| Compound | Symmetry | System | lab value | Functional | Remark | Result |
|---|---|---|---|---|---|---|
| tetragonal Al8Cu4Y | I4/mmm, no. 139 | [110] axis strained uniaxially by +1.5% | - | PET-OMAD-S (machine-learned potential) | - | total energy per atom referenced to zero strain 1.430 meV/atom; longitudinal stress in uniaxial tension (+) or compression (−) 1.993 GPa |
| SSeSn | - | sheet, +1.5% in-plane uniaxial strain perpendicular to the shortest lattice vector, other dimensions fixed | - | GGA-PBE | doubtful | electron affinity (EA) 5.50 eV |
| InGa3Te2Se2 | P3m1 | - | - | PET-OMat-S+D3(BJ) (machine-learned potential) | - | ΔHf -0.37 eV per atom |
| monoclinic N2OSiTi | Cm, no. 8 | - | - | HSE | - | theoretical band gap Eg 3.39 eV |
| rhombohedral FeNi | R-3m, no. 166 | - | Fe0.5Ni0.5 (alloy, Fm-3m): ordered moment 2.6 μB (for Fe, neutron diffraction and magnetometry) | DFT-LDA | - | average DOS within approximately ±0.2 eV of the Fermi level 1.104 states/eV per atom; average electron speed at the Fermi level 3.227 10⁵ m/s; spin polarization ratio near the Fermi energy -21.44 %; largest on-site spin moment 2.165 μB |
| orthorhombic F2MoO4Sn | Pmmm, no. 47 | at p = 6 GPa | - | r²SCAN | - | average DOS within approximately ±0.2 eV of the Fermi level 0.226 states/eV per atom |
| triclinic Ge6STe5 | P1, no. 1 | (001)-plane biaxial strain: +1.5%, cell clamped out of plane | - | HSE06@PBE | - | theoretical direct band gap 0.930 eV |
| monoclinic Pt3Se8Ti | C2/m, no. 12 | biaxially strained by +1.2% in the (100) plane | - | r²SCAN+D3(BJ) | - | atomic volume 21.6 Å³ per atom |